Relaxed structures from a DFT study of these cases:
- an O vacancy with added NH near the interface of orthorhombic HfO2(100) on amorphous SiO2
- an O vacancy near the interface of orthorhombic HfO2(100) on amorphous SiO2

They can include metastable forms and reference structures, such as a clean host or a free molecule. Learned potentials proposed many of the starting structures, and made any amorphous part.

A periodic cell (HHf50NO173Si37, charge +1, net moment 1 μB), relaxed in r2SCAN:
262
Lattice="11.2608 0 0 0.0512 11.2991 0 0 0 25.829" pbc="T T T"
O 9.631 7.979 -0.001
O 11.146 10.233 0.025
O 6.696 1.084 0.124
O 2.856 6.023 0.14
O 4.92 7.656 0.212
O 9.262 1.904 0.291
O 0.328 6.765 0.312
O 7.226 8.848 0.275
O 4.845 4.141 0.413
O 2.432 10.922 0.378
Hf 2.399 1.839 0.934
Hf 9.068 4.112 0.934
Hf 1.081 4.957 0.931
Hf 3.535 9.301 1.072
Hf 11.243 8.58 1.17
Hf 6.798 10.698 1.238
Hf 5.872 2.789 1.335
Hf 4.605 5.881 1.26
Hf 10.419 0.612 1.421
Hf 8.188 7.379 1.394
O 8.748 10.7 1.743
O 4.22 1.59 1.776
O 10.861 3.686 1.83
O 6.542 6.179 1.862
O 1.844 8.418 1.881
O 0.943 1.088 2.445
O 7.668 3.317 2.402
O 2.015 3.391 2.426
O 5.319 10.051 2.389
O 9.89 7.898 2.543
O 3.217 5.564 2.642
O 8.853 5.584 2.567
O 4.146 7.88 2.638
O 6.465 1.014 2.707
O 10.994 10.188 2.663
O 0.718 6.102 2.941
O 5.291 3.971 3.035
O 7.48 8.608 3.003
O 3.015 10.668 3.015
O 9.765 1.615 3.11
Hf 4.595 0.509 3.584
Hf 0.262 2.837 3.592
Hf 7.024 5.09 3.621
Hf 2.409 7.292 3.591
Hf 9.232 9.656 3.691
Hf 5.627 8.552 3.944
Hf 7.919 1.803 3.992
Hf 3.418 4.052 3.991
Hf 10.261 6.276 3.997
Hf 1.258 10.833 3.961
O 3.471 1.95 4.451
O 10.293 4.212 4.508
O 5.795 6.486 4.472
O 1.243 8.742 4.494
O 8.055 11.046 4.514
O 0.501 1.282 5.017
O 7.269 3.549 5.039
O 9.524 8.072 5.038
O 5.037 10.31 5.004
O 2.732 5.797 5.094
O 1.661 3.534 5.203
O 8.423 5.802 5.197
O 3.921 8.043 5.242
O 10.664 10.335 5.238
O 6.137 1.288 5.285
O 4.648 4.237 5.718
O 0.157 6.5 5.727
O 6.907 8.781 5.686
O 2.442 11.034 5.719
O 9.114 2.008 5.754
Hf 2.292 1.79 6.246
Hf 4.55 6.312 6.247
Hf 0.066 8.597 6.237
Hf 9.068 4.064 6.257
Hf 6.814 10.846 6.25
Hf 10.32 0.617 6.579
Hf 5.845 2.856 6.619
Hf 1.356 5.107 6.629
Hf 8.077 7.396 6.564
Hf 3.631 9.632 6.587
O 6.388 6.2 7.114
O 1.906 8.489 7.115
O 8.634 10.77 7.143
O 4.104 1.74 7.175
O 10.885 3.945 7.16
O 0.826 1.127 7.596
O 9.854 7.929 7.62
O 5.384 10.189 7.624
O 7.616 3.417 7.695
O 3.142 5.627 7.655
O 8.751 5.652 7.817
O 11.005 10.167 7.799
O 6.491 1.143 7.921
O 1.979 3.364 7.889
O 4.256 7.933 7.853
O 7.488 8.506 8.341
O 9.73 1.716 8.419
O 5.27 3.922 8.413
O 0.762 6.23 8.352
O 3.05 10.755 8.366
Hf 2.484 7.41 8.83
Hf 9.18 9.707 8.844
Hf 4.707 0.618 8.918
Hf 0.178 2.84 8.895
Hf 6.931 5.192 8.878
Hf 10.152 6.414 9.141
Hf 1.205 10.812 9.146
Hf 7.882 1.897 9.3
Hf 3.46 3.954 9.266
Hf 5.673 8.647 9.272
O 5.658 6.543 9.707
O 1.219 8.749 9.654
O 3.509 1.924 9.937
O 10.365 4.343 9.854
O 8.174 11.187 9.908
O 0.597 1.234 10.149
O 2.736 5.771 10.181
O 9.536 8.136 10.21
O 5.119 10.404 10.216
O 10.639 10.361 10.325
O 7.282 3.693 10.382
O 8.391 5.927 10.374
O 1.627 3.487 10.541
O 6.146 1.438 10.576
O 3.845 8.123 10.564
O 11.263 6.562 10.996
O 6.926 8.874 10.975
O 9.112 2.2 11.122
O 4.593 4.25 11.055
O 2.271 10.834 11.133
Hf 4.439 6.328 11.434
Hf 0.085 8.659 11.396
Hf 9.038 4.242 11.47
Hf 1.255 5.188 11.534
Hf 2.146 1.567 11.56
Hf 6.682 10.9 11.621
Hf 9.921 0.424 11.669
Hf 8.172 7.503 11.821
Hf 5.948 3.01 12.05
O 6.355 6.242 12.153
O 1.737 8.248 12.322
Hf 3.298 9.444 12.267
O 10.909 4.045 12.486
O 8.415 10.986 12.539
N 0.353 1.214 12.784
O 2.715 5.883 12.775
O 9.841 8.126 12.853
O 10.932 10.248 12.891
O 3.481 1.072 12.973
O 8.792 5.749 12.961
O 5.117 10.328 13.037
O 6.094 1.221 13.08
O 7.538 3.717 13.194
O 4.572 7.549 13.223
O 1.951 3.38 13.306
O 4.658 3.425 13.548
O 7.246 8.155 13.547
Si 6.083 7.082 13.59
H 0.513 0.887 13.735
Si 4.788 0.492 13.753
Si 0.436 3.866 13.881
Si 10.255 9.233 13.984
Si 7.86 5.063 14.13
O 2.698 9.828 14.164
O 0.752 5.414 14.311
Si 3.304 3.498 14.356
Si 2.298 6.048 14.383
O 6.512 5.873 14.625
O 11.062 2.799 14.839
O 0.261 8.694 14.813
O 3.182 4.926 15.116
O 9.118 9.588 15.072
O 2.42 7.401 15.191
Si 1.831 8.922 15.16
O 4.764 0.655 15.382
O 8.797 4.944 15.444
O 2.902 2.377 15.455
O 0.383 0.371 15.897
Si 11.067 1.855 16.163
Si 4.12 1.808 16.362
O 9.475 7.362 16.425
O 9.512 1.667 16.533
O 5.08 3.122 16.522
Si 9.144 8.954 16.582
Si 9.405 5.776 16.719
O 1.751 9.561 16.666
O 10.815 5.057 17.087
Si 0.524 10.527 17.093
O 0.615 2.69 17.28
O 7.503 3.105 17.319
O 10.371 9.735 17.322
O 7.723 9.15 17.377
Si 8.708 2.193 17.831
Si 6.033 3.575 17.751
O 3.667 1.386 17.863
Si 11.095 3.832 18.131
O 8.589 5.553 18.072
O 6.056 5.149 18.157
O 0.753 0.089 18.437
O 8.12 0.923 18.614
O 9.751 3.095 18.696
Si 7.043 8.909 18.859
O 5.567 2.717 19.036
Si 7.31 5.807 18.992
O 5.435 9.052 19.156
Si 4.244 1.841 19.336
O 0.739 4.307 19.346
O 7.298 7.379 19.258
O 1.313 6.89 19.661
O 0.607 9.372 19.937
O 7.775 9.935 19.869
Si 0.338 10.947 19.927
Si 8.433 0.077 19.951
O 4.687 0.525 20.132
O 10.05 11.208 20.144
O 3.295 2.673 20.373
O 7.481 5.074 20.415
Si 1.199 5.438 20.37
O 3.091 8.728 20.44
Si 1.552 8.238 20.533
Si 4.699 8.782 20.6
O 2.66 5.12 20.945
O 1.054 0.453 21.079
O 7.925 0.93 21.197
O 5.105 4.351 21.178
O 5.213 7.422 21.319
Si 3.593 3.911 21.419
O 0.183 5.53 21.63
Si 4.698 0.172 21.718
Si 6.597 4.627 21.69
O 5.111 9.908 21.697
O 0.999 7.978 22.041
O 7.245 3.28 22.274
O 3.277 0.404 22.387
Si 7.233 1.683 22.406
Si 1.706 0.663 22.528
O 5.736 1.095 22.543
O 6.496 5.768 22.836
Si 0.423 6.645 22.788
Si 5.466 7.021 22.871
O 3.412 3.675 23.018
O 1.419 2.146 23.115
O 4.076 6.704 23.62
O 10.327 6.765 23.648
O 1.21 10.896 23.632
O 8.099 1.389 23.75
O 6.176 8.22 23.725
O 1.596 6.248 23.81
Si 2.533 2.851 24.104
Si 2.806 6.97 24.623
O 3.324 1.738 24.948
O 2.633 8.495 25.136
Si 7.901 1.92 25.236
Si 10.13 6.431 25.236
Si 5.86 8.686 25.219
Si 1.132 11.073 25.219
O 1.877 3.579 25.462
O 10.628 4.78 25.487
O 7.408 3.421 25.593
O 5.187 10.112 25.601
O 0.579 1.242 25.746
O 8.587 5.885 25.793

A periodic cell (HHf50NO173Si37, charge +4), relaxed in r2SCAN:
262
Lattice="11.2608 0 0 0.0512 11.2991 0 0 0 25.829" pbc="T T T"
O 9.612 7.934 0.004
O 11.148 10.202 0.037
O 6.696 1.026 0.15
O 2.825 5.986 0.171
O 4.909 7.625 0.2
O 9.255 1.84 0.306
O 0.291 6.701 0.336
O 7.211 8.795 0.271
O 2.435 10.882 0.397
O 4.821 4.064 0.469
Hf 2.423 1.793 0.911
Hf 9.066 4.046 0.927
Hf 1.057 4.887 0.898
Hf 3.522 9.239 1.04
Hf 4.601 5.846 1.222
Hf 11.237 8.531 1.154
Hf 6.8 10.636 1.242
Hf 10.428 0.559 1.426
Hf 5.886 2.72 1.355
Hf 8.181 7.327 1.383
O 4.227 1.515 1.8
O 8.755 10.636 1.768
O 10.857 3.622 1.851
O 6.532 6.111 1.877
O 1.831 8.368 1.9
O 2.032 3.342 2.435
O 7.69 3.252 2.432
O 5.329 10.01 2.419
O 0.95 1.033 2.485
O 9.893 7.839 2.54
O 8.858 5.522 2.571
O 4.153 7.84 2.622
O 6.491 0.95 2.74
O 3.295 5.517 2.678
O 11.001 10.13 2.688
O 0.743 6.029 2.961
O 7.483 8.554 3.013
O 5.321 3.84 3.103
O 3.016 10.605 3.076
O 9.78 1.543 3.153
Hf 4.599 0.449 3.581
Hf 0.28 2.768 3.585
Hf 7.029 5.016 3.603
Hf 2.414 7.237 3.561
Hf 9.236 9.593 3.675
Hf 5.622 8.501 3.922
Hf 7.938 1.735 4.003
Hf 3.431 3.978 3.972
Hf 10.269 6.212 3.967
Hf 1.257 10.776 3.976
O 3.469 1.87 4.498
O 10.306 4.139 4.539
O 5.805 6.428 4.481
O 1.242 8.673 4.511
O 8.085 10.978 4.565
O 9.542 8.005 5.031
O 5.047 10.255 5.041
O 0.505 1.226 5.1
O 7.298 3.479 5.077
O 2.741 5.734 5.105
O 1.667 3.469 5.205
O 8.425 5.736 5.181
O 3.92 7.989 5.226
O 6.161 1.217 5.318
O 10.663 10.274 5.303
O 4.656 4.162 5.741
O 0.142 6.422 5.748
O 6.918 8.725 5.694
O 9.125 1.921 5.839
O 2.417 10.962 5.781
Hf 2.303 1.724 6.245
Hf 9.086 3.997 6.227
Hf 4.575 6.25 6.193
Hf 0.083 8.516 6.223
Hf 6.846 10.77 6.24
Hf 8.097 7.327 6.512
Hf 10.342 0.534 6.632
Hf 5.864 2.793 6.601
Hf 1.377 5.04 6.584
Hf 3.642 9.564 6.561
O 6.4 6.139 7.112
O 1.918 8.407 7.113
O 4.139 1.636 7.185
O 10.889 3.864 7.214
O 8.635 10.712 7.248
O 9.857 7.875 7.614
O 0.85 1.058 7.746
O 7.645 3.351 7.744
O 3.166 5.563 7.654
O 5.408 10.116 7.67
O 8.766 5.581 7.783
O 4.288 7.864 7.823
O 2.007 3.302 7.856
O 11.018 10.101 7.904
O 6.531 1.062 7.973
O 7.51 8.423 8.326
O 5.303 3.865 8.407
O 0.787 6.154 8.362
O 3.07 10.641 8.409
O 9.751 1.62 8.606
Hf 6.935 5.147 8.842
Hf 2.515 7.349 8.785
Hf 4.729 0.532 8.875
Hf 0.188 2.807 8.889
Hf 9.203 9.582 8.856
Hf 10.17 6.28 9.078
Hf 3.479 3.982 9.165
Hf 5.691 8.573 9.215
Hf 1.247 10.756 9.217
Hf 7.835 1.928 9.321
O 5.653 6.489 9.698
O 1.289 8.692 9.676
O 3.554 1.898 9.831
O 10.33 4.251 9.877
O 9.603 7.994 10.148
O 2.742 5.735 10.169
O 8.363 11.197 10.178
O 8.376 5.87 10.346
O 5.161 10.334 10.321
O 7.201 3.674 10.434
O 0.531 1.216 10.455
O 1.684 3.417 10.462
O 3.875 8.082 10.532
O 10.755 10.209 10.493
O 6.139 1.343 10.584
O 7.096 8.946 10.832
O 11.28 6.433 11.031
O 4.535 4.192 11.059
O 2.494 10.934 11.082
O 8.964 2.207 11.239
Hf 9.986 0.552 11.397
Hf 2.419 1.634 11.448
Hf 4.438 6.286 11.426
Hf 0.137 8.429 11.363
Hf 8.977 4.256 11.516
Hf 1.299 5.058 11.522
Hf 6.699 10.864 11.562
Hf 8.189 7.487 11.717
Hf 5.882 3 12.119
O 6.351 6.357 12.133
Hf 3.452 9.451 12.159
O 1.791 8.404 12.316
O 10.888 3.886 12.427
O 3.987 1.485 12.733
O 2.679 5.977 12.71
O 9.768 8.379 12.72
O 9.141 10.83 12.88
O 8.825 5.838 12.958
O 5.13 10.45 13.04
O 6.444 1.183 13.126
O 0.1 0.671 13.242
O 7.474 3.864 13.197
O 4.559 7.688 13.172
O 1.959 3.474 13.264
N 1.305 0.84 13.36
O 7.214 8.376 13.353
Si 6.093 7.264 13.533
O 4.724 3.765 13.634
Si 5.016 0.639 13.737
Si 0.392 3.891 13.847
Si 9.703 9.6 13.831
O 2.597 10.167 13.972
Si 7.849 5.197 14.146
O 0.619 5.486 14.101
O 0.048 9.589 14.177
Si 2.113 6.213 14.262
H 1.567 0.83 14.369
Si 3.321 3.736 14.377
O 6.566 6.124 14.609
O 11.092 2.83 14.835
O 1.947 7.667 14.835
Si 1.538 9.249 14.808
O 2.995 5.16 15.103
O 8.829 9.543 15.155
O 4.817 0.851 15.325
O 2.927 2.521 15.376
O 8.77 5.033 15.453
O 0.328 0.489 15.953
Si 10.98 1.95 16.205
Si 4.131 1.974 16.342
O 9.568 7.412 16.408
O 1.501 9.585 16.388
O 9.417 1.793 16.511
O 5.013 3.332 16.524
Si 9.058 8.941 16.653
Si 9.39 5.84 16.753
O 10.776 5.082 17.105
Si 0.43 10.579 17.076
O 0.55 2.732 17.326
O 7.439 3.254 17.293
O 10.259 9.835 17.284
O 7.663 9.033 17.473
O 3.663 1.471 17.799
Si 8.605 2.3 17.826
Si 5.983 3.728 17.778
O 8.543 5.708 18.089
Si 11.033 3.875 18.183
O 6.024 5.284 18.224
O 0.888 11.271 18.45
O 7.976 1.028 18.571
O 9.662 3.168 18.707
O 5.526 2.798 19.007
Si 6.982 8.91 18.971
Si 7.299 5.881 19.086
O 5.362 9.008 19.169
Si 4.224 1.89 19.306
O 0.705 4.312 19.378
O 7.301 7.426 19.499
O 1.243 6.894 19.683
O 9.943 0.007 19.92
Si 8.364 0.176 19.894
O 7.671 10.05 19.878
Si 0.27 10.922 19.921
O 0.419 9.335 20.029
O 4.682 0.563 20.073
O 3.258 2.699 20.338
O 7.484 5.02 20.431
Si 1.175 5.443 20.397
O 2.972 8.789 20.405
Si 1.455 8.242 20.561
Si 4.579 8.779 20.595
O 2.646 5.141 20.953
O 0.94 0.422 21.104
O 7.977 1.038 21.175
O 5.09 4.336 21.19
O 5.046 7.412 21.331
Si 3.569 3.916 21.407
Si 4.666 0.19 21.66
Si 6.579 4.619 21.713
O 0.158 5.497 21.656
O 5.021 9.916 21.664
O 0.992 7.942 22.093
O 3.239 0.467 22.309
Si 7.221 1.692 22.405
O 7.205 3.294 22.363
Si 1.666 0.646 22.513
O 5.736 1.069 22.491
O 6.465 5.801 22.815
Si 0.393 6.607 22.809
Si 5.397 7.015 22.858
O 3.377 3.647 23.003
O 1.368 2.114 23.136
O 1.241 10.86 23.641
O 4.046 6.652 23.663
O 10.291 6.721 23.662
O 6.11 8.232 23.694
O 8.071 1.343 23.753
O 1.549 6.189 23.852
Si 2.513 2.811 24.082
Si 2.766 6.917 24.635
O 3.316 1.701 24.935
Si 7.893 1.86 25.24
Si 10.104 6.378 25.237
O 2.589 8.444 25.161
Si 5.846 8.66 25.201
Si 1.139 11.036 25.22
O 1.875 3.532 25.459
O 10.608 4.715 25.487
O 7.397 3.359 25.627
O 5.176 10.077 25.629
O 0.587 1.201 25.777
O 8.572 5.829 25.807

A periodic cell (HHf50NO173Si37, charge +2), relaxed in r2SCAN:
262
Lattice="11.2608 0 0 0.0512 11.2991 0 0 0 25.829" pbc="T T T"
O 9.617 7.958 0.012
O 11.147 10.212 0.038
O 6.696 1.048 0.148
O 2.835 5.999 0.186
O 4.913 7.633 0.218
O 9.258 1.869 0.306
O 0.3 6.729 0.34
O 7.215 8.816 0.273
O 4.836 4.1 0.443
O 2.432 10.897 0.393
Hf 2.407 1.813 0.927
Hf 9.062 4.076 0.936
Hf 1.062 4.913 0.918
Hf 3.529 9.268 1.069
Hf 11.237 8.554 1.174
Hf 6.798 10.659 1.249
Hf 4.605 5.856 1.258
Hf 10.422 0.583 1.431
Hf 5.877 2.75 1.352
Hf 8.183 7.353 1.398
O 4.222 1.548 1.787
O 10.854 3.646 1.84
O 8.751 10.667 1.762
O 6.539 6.146 1.877
O 1.834 8.392 1.897
O 7.678 3.28 2.421
O 2.021 3.368 2.426
O 5.316 10.025 2.404
O 0.946 1.058 2.465
O 8.855 5.551 2.569
O 4.145 7.859 2.636
O 9.888 7.867 2.55
O 6.474 0.974 2.736
O 3.262 5.539 2.677
O 10.992 10.159 2.688
O 0.731 6.06 2.954
O 7.478 8.592 3.007
O 3.012 10.633 3.044
O 9.77 1.575 3.136
O 5.306 3.906 3.067
Hf 4.591 0.475 3.588
Hf 0.269 2.8 3.593
Hf 7.029 5.051 3.619
Hf 2.409 7.262 3.585
Hf 9.233 9.624 3.698
Hf 5.623 8.525 3.939
Hf 7.928 1.764 4.01
Hf 3.425 4.011 3.99
Hf 10.266 6.242 3.987
Hf 1.256 10.801 3.977
O 3.471 1.909 4.472
O 10.293 4.173 4.518
O 5.801 6.457 4.475
O 1.237 8.706 4.506
O 8.077 11.012 4.561
O 9.531 8.038 5.037
O 5.043 10.282 5.022
O 0.5 1.252 5.053
O 7.281 3.512 5.061
O 2.734 5.762 5.104
O 1.663 3.499 5.201
O 8.423 5.771 5.184
O 3.917 8.012 5.23
O 6.154 1.25 5.321
O 10.665 10.3 5.298
O 4.656 4.198 5.727
O 0.15 6.463 5.737
O 6.913 8.758 5.692
O 2.435 11.001 5.741
O 9.121 1.964 5.798
Hf 2.284 1.757 6.249
Hf 9.074 4.029 6.244
Hf 4.56 6.278 6.222
Hf 0.076 8.553 6.248
Hf 6.83 10.809 6.269
Hf 8.092 7.368 6.54
Hf 10.326 0.578 6.631
Hf 5.852 2.825 6.625
Hf 1.369 5.072 6.61
Hf 3.638 9.601 6.57
O 6.392 6.177 7.108
O 1.915 8.455 7.116
O 4.115 1.694 7.178
O 10.892 3.903 7.167
O 8.625 10.756 7.243
O 9.855 7.905 7.614
O 5.39 10.152 7.646
O 0.839 1.092 7.654
O 7.624 3.38 7.721
O 3.153 5.595 7.655
O 8.745 5.619 7.777
O 4.278 7.895 7.822
O 1.989 3.339 7.874
O 10.999 10.141 7.902
O 6.501 1.101 7.978
O 0.775 6.191 8.347
O 7.51 8.488 8.332
O 5.264 3.893 8.415
O 3.07 10.704 8.361
O 9.734 1.669 8.501
Hf 2.517 7.361 8.806
Hf 4.674 0.614 8.905
Hf 0.184 2.836 8.892
Hf 6.921 5.166 8.854
Hf 9.203 9.668 8.903
Hf 10.155 6.326 9.081
Hf 5.687 8.608 9.217
Hf 1.26 10.769 9.207
Hf 7.871 1.919 9.331
Hf 3.448 3.955 9.258
O 5.662 6.524 9.685
O 1.264 8.702 9.653
O 10.255 4.276 9.784
O 3.474 1.917 9.902
O 0.568 1.194 10.226
O 2.741 5.76 10.186
O 9.579 8.052 10.151
O 5.183 10.387 10.245
O 8.323 11.202 10.174
O 8.363 5.916 10.341
O 7.217 3.682 10.398
O 1.603 3.483 10.519
O 3.879 8.111 10.527
O 10.741 10.269 10.514
O 6.108 1.403 10.572
O 7.036 8.94 10.88
O 11.264 6.483 10.98
O 2.483 10.851 11.047
O 4.577 4.225 11.076
O 8.999 2.207 11.194
Hf 4.445 6.321 11.426
Hf 0.132 8.484 11.35
Hf 8.977 4.274 11.479
Hf 6.661 10.9 11.512
Hf 10.171 0.629 11.582
Hf 2.206 1.587 11.596
Hf 1.276 5.15 11.603
Hf 8.19 7.515 11.746
Hf 5.913 3.006 12.099
O 6.362 6.342 12.13
Hf 3.393 9.443 12.225
O 1.769 8.297 12.312
O 10.822 4.072 12.353
O 0.153 1.933 12.688
O 2.781 5.924 12.743
O 9.776 8.447 12.72
O 3.823 1.305 12.8
N 0.756 0.603 12.879
O 8.813 5.867 12.962
O 5.17 10.39 13.011
O 6.371 1.176 13.09
O 9.33 10.93 13.054
O 2.065 3.332 13.215
O 7.509 3.852 13.178
O 4.576 7.66 13.181
O 7.238 8.323 13.412
Si 6.098 7.227 13.541
Si 4.962 0.572 13.722
Si 0.415 3.557 13.651
O 4.756 3.59 13.654
H 0.745 0.394 13.878
O 0.734 5.258 13.943
Si 9.8 9.607 13.894
Si 7.864 5.186 14.135
O 2.724 9.909 14.074
Si 2.138 6.056 14.279
O 0.115 9.489 14.295
Si 3.335 3.602 14.368
O 6.551 6.064 14.609
O 1.885 7.479 14.918
Si 1.607 9.092 14.889
O 11.116 2.919 14.968
O 3.052 5.027 15.113
O 8.87 9.489 15.184
O 4.849 0.763 15.333
O 2.939 2.433 15.418
O 8.766 5.015 15.459
O 0.355 0.434 15.934
Si 11.041 1.91 16.221
Si 4.156 1.881 16.341
O 5.055 3.232 16.539
O 9.613 7.361 16.457
O 1.551 9.5 16.462
O 9.476 1.72 16.551
Si 9.103 8.893 16.672
Si 9.416 5.782 16.757
O 10.786 5.007 17.133
Si 0.469 10.531 17.065
O 7.48 3.189 17.31
O 10.296 9.793 17.313
O 0.58 2.641 17.41
O 7.705 8.992 17.499
O 3.707 1.397 17.821
Si 8.645 2.232 17.841
Si 6.016 3.651 17.777
O 8.564 5.656 18.098
Si 11.048 3.807 18.21
O 6.046 5.213 18.221
O 0.904 11.249 18.443
O 7.997 0.965 18.589
O 9.675 3.107 18.748
O 5.564 2.747 19.032
Si 7.018 8.866 18.985
Si 7.314 5.824 19.079
O 5.399 8.995 19.195
Si 4.253 1.846 19.314
O 0.692 4.281 19.418
O 7.297 7.369 19.498
O 1.249 6.872 19.695
Si 8.39 0.128 19.916
O 7.72 9.987 19.911
Si 0.301 10.91 19.914
O 0.451 9.322 20.034
O 10.022 11.285 19.963
O 4.702 0.53 20.108
O 3.284 2.671 20.339
O 7.499 4.985 20.44
Si 1.175 5.422 20.412
O 3.001 8.755 20.402
Si 1.478 8.223 20.562
Si 4.605 8.756 20.611
O 2.653 5.116 20.951
O 0.981 0.413 21.093
O 7.977 0.988 21.193
O 5.097 4.328 21.19
O 5.072 7.392 21.349
Si 3.579 3.893 21.405
Si 4.676 0.164 21.693
Si 6.586 4.595 21.716
O 0.174 5.495 21.683
O 5.024 9.888 21.695
O 1.019 7.938 22.096
O 3.251 0.453 22.338
Si 7.232 1.661 22.42
O 7.202 3.262 22.359
Si 1.675 0.646 22.518
O 5.75 1.034 22.526
O 6.48 5.775 22.823
Si 0.414 6.613 22.828
Si 5.416 6.995 22.88
O 3.386 3.635 23.001
O 1.375 2.119 23.124
O 1.23 10.868 23.641
O 4.061 6.639 23.676
O 10.309 6.749 23.67
O 6.127 8.21 23.715
O 8.09 1.34 23.766
O 1.57 6.198 23.866
Si 2.51 2.818 24.09
Si 2.786 6.929 24.655
O 3.307 1.708 24.939
Si 7.897 1.88 25.248
Si 10.111 6.405 25.249
O 2.614 8.46 25.157
Si 5.846 8.665 25.216
Si 1.136 11.049 25.224
O 1.87 3.551 25.457
O 10.611 4.745 25.49
O 7.402 3.382 25.611
O 5.177 10.088 25.618
O 0.58 1.216 25.763
O 8.573 5.857 25.805
